DFT (r2SCAN) gives ScRhSi2 [No. 62] a calculated energy gap of 0.0 eV.
r²SCAN+U predicts that Sr2Pb2HoCu3O8 [No. 14] (remark: 4f levels left out) has a calculated energy gap of 1.2 eV.